When interstitial Zn in FeSi-type RuSi (P213) is calculated with HSE06 hybrid DFT, the dNN(Zn–Si) at q = +2 is 2.14 Å, the dNN(Zn–Si) at q = +1 is 2.14 Å and the dNN(Zn–Si) at q = 0 is 2.14 Å.